DFT results

compound  space group  system  method  remark  result
β-Si3N4  -  Ge on the N site (Ge_N), charge 0, spin 1/2, on the N site with 3 Si at a mean 1.73 Å, about C3h symmetry, nucleus: N with 3 Si at 1.76 Å, 2.84 Å from the atom with the most spin, mean of 2 alike  PBEsol on HSE06 geometries  this charge is never the stable one  isotropic ¹⁴N hfcc 20.5 MHz; b(¹⁴N) in A∥ = a + 2b 4.65 MHz; ¹⁴N nuclear quadrupole coupling constant -2.07 MHz; integrated spin magnetization in the atom's Voronoi volume 0.102 electrons
wurtzite GaN  -  vacancy on the N sublattice (V_N), charge +2, spin 1/2, about C3v symmetry, nucleus: N with 4 Ga at 1.88 to 2.00 Å, 3.3 Å from the atom with the most spin, mean of 3 alike  r2SCAN on HSE06 geometries  this charge is never the stable one; in a test radical the isotropic part was over 25% off the all-electron value  isotropic ¹⁴N hfcc 3.72 MHz; b(¹⁴N) in A∥ = a + 2b 1.23 MHz
2H-AlN  -  Ge on the N site (Ge_N), charge +2, spin 3/2, about C3v symmetry, nucleus: N with 4 Al at 1.84 to 1.91 Å, 3.17 Å from the atom with the most spin, mean of 6 alike  HSE06  -  isotropic ¹⁴N hfcc 3.44 MHz; b(¹⁴N) in A∥ = a + 2b 1.25 MHz; ¹⁴N nuclear quadrupole coupling constant 0.26 MHz; η 0.41; integrated spin magnetization in the atom's Voronoi volume 0.067 electrons; site-projected net spin of s character (PAW sphere) 0.004 electrons
Si2N2O  Cmc21  Cu on Si's site, charge -2, spin 1/2, about C1 symmetry, nucleus: N with 2 Si at 1.64 Å and 1 Cu at 2.02 Å, 2.02 Å from the atom with the most spin  HSE06  -  isotropic ¹⁴N hfcc 5.86 MHz; b(¹⁴N) in A∥ = a + 2b 1.54 MHz; ¹⁴N nuclear quadrupole coupling constant -1.33 MHz; η 0.64; integrated spin magnetization in the atom's Voronoi volume 0.021 electrons; site-projected net spin of s character (PAW sphere) 0.002 electrons